When an O atom (bonded to 1 In and 3 Zn at 1.96 to 2.20 Å) in amorphous InGaZnO4 (cooled at 3 K/ps) (defect-free, quenched sample 7) is calculated with r2SCAN with semicore states (remark: such values missed their lab check; a learned potential made the glass), the oxygen-17 quadrupolar coupling C_Q is -2.04 MHz.

When one Ar atom in amorphous SiO2 of ordinary density, built by bond switching (at one cell's lowest site, centred 2.89 Å from the nearest atom of the undisturbed glass, closest contact Ar to O 2.98 Å, at rest) is calculated with r2SCAN+rVV10 (remark: the glass is a bond-switching model), the Ar Bader charge is 0.00 e, the maximum atomic displacement of the glass is 0.11 Å and the strain energy stored in the glass is 0.02 eV.